DFT results

Within PBEsol, MAX-phase Ti2AlN (at 10 GPa) is found to have a density of states within about 0.2 eV of the Fermi energy of 0.436 states/eV per atom.

AlCu3 in P-6m2 was studied in PBEsol, where its density of states within about 0.2 eV of the Fermi energy equals 0.214 states/eV per atom, its average v_F equals 8.515 10⁵ m/s, its unscreened plasma energy averaged over polarisation directions equals 6.644 eV, its ω_p (basal plane) equals 6.223 eV, its intraband plasma frequency ω_p (E ∥ c) equals 7.416 eV and its directionally averaged resistivity–mean free path product equals 10.68 10⁻¹⁶ Ω m².